1. RhIr3Si2 [P-4m2], (111) surface: r2SCAN E_surf 2.26 J/m2
2. Pt3Sn5Ge [I-4m2, tetragonal]: r2SCAN incompressibility 110 GPa
3. RhIn3Te [Pnma, orthorhombic]: PBEsol net spin moment 0.00 μB/atom
4. YSc7V8O32 [I-42m, tetragonal]: HSE06 mass density 3.86 g/cm^3
5. NbCuSi [P-62m, hexagonal]: r2SCAN net spin moment 0.00 μB/atom
6. MgPdWO6(0001) surface [P312, trigonal]: r2SCAN E_surf 0.72 J/m2
7. Cs3ReO5 [Cmcm, orthorhombic]: r2SCAN formation energy per atom -1.98 eV/atom
8. CaTi4SiN3 [P4/nmm, tetragonal]: r2SCAN (remark: the magnetic order is undecided) maximum magnetic moment on an individual atom 0.15 μB, μ_0M 0.00 T, magnitude of the spin polarisation of the Fermi-level density of states 0.00 %, energy change from FM to the most stable non-FM ordering -1 meV per magnetic atom
9. Ag2ZnGeSe2S2 [C2, monoclinic]: r2SCAN mass density 5.19 g/cm^3, cohesive energy (E_coh) 3.19 eV/atom
10. calcium ferrite-type MgAl2O4 [Pnma, orthorhombic]: HSE06 theoretical direct gap E_g^dir 7.18 eV
11. SrTaOF5 [Pmmn, orthorhombic], start: r²SCAN: G₀W₀@r2SCAN lowest direct r2SCAN+G0W0 bandgap 7.46 eV, G₀W₀/r²SCAN gap difference E_g(direct) − E_g(fundamental) 0.00 eV
12. Cu4Al6P16S [Fd-3m, cubic]: r2SCAN+rVV10 V/N 18.6 Å3/atom